{"formula": "Sn2PtIr", "sg": "#51", "xc": "r2SCAN meta-GGA", "number of 5p electrons per tin atom in filled states": 2.5, "band center ε_5p − EF of occupied Sn states [eV]": -3.82}
{"formula": "NiCoCr2", "sg": "#47", "xc": "r2SCAN meta-GGA", "number of 3d electrons per chromium atom in filled states": 5.1, "band center ε_3d − EF of occupied Cr states [eV]": -2.07, "number of 3d electrons per cobalt atom in filled states": 7.8, "band center ε_3d − EF of occupied Co states [eV]": -1.83, "number of 3d electrons per nickel atom in filled states": 8.8, "band center ε_3d − EF of occupied Ni states [eV]": -2.22}